Simulation summary

Calculations on a Si atom (in C2H8NOSi; bonded to H, O and N, and to O of the surface) of the adsorbed product of the step O-SiH(NMe2)2* + H2O → O-SiH(NMe2)(OH)* + HNMe2 (earlier: SiH(NMe2)3 binds at O-H and loses NMe2 as HNMe2) on amorphous SiO2 with 4.1 OH per nm² (coverage 0.69 per nm²) with HSE06 ΔSCF on r2SCAN+rVV10 geometries (remark: not checked against measurements; one small patch, and a learned potential made the glass; the surface is metastable, as it has a lower form; the product may have lower forms) yield a core-level Si 2p3/2 binding-energy shift (relative to Si bonded to H and 3 N in gaseous SiH(NMe2)3) of 1.36 eV.